Simulation summary

compound & space group & theory & result \\
\hline
Ni$_2$Sc$_2$O$_7$ & Fd-3m & r2SCAN+U & magnitude of C$_Q$(Sc) 25.4 MHz; highest pure quadrupole resonance frequency of scandium 5.44 MHz \\
HoNiAl$_2$ & Cmcm & r²SCAN & magnitude of C$_Q$(Al) 7.66 MHz; highest pure quadrupole resonance frequency of aluminum 2.29 MHz \\